First-principles data

Q: What does DFT-r2SCAN give for a (110)-oriented surface of orthorhombic AlIn2P3 (#44)?
A: The surface energy σ is 1.03 J m-2.